Q: What does r2SCAN meta-GGA give for Re replacing Hf (Re_Hf) in ZrHfO4 in No. 2 (chemically ordered alloy) (remark: the spin is unsure)?
A: The number of unpaired electrons in the +3 charge state is 0.0, the number of unpaired electrons in the +2 charge state is 1, the number of unpaired electrons in the +1 charge state is 2, the number of unpaired electrons in the 0 charge state is 3, the number of unpaired electrons in the -1 charge state is 2 and the number of unpaired electrons in the -3 charge state is 0.0.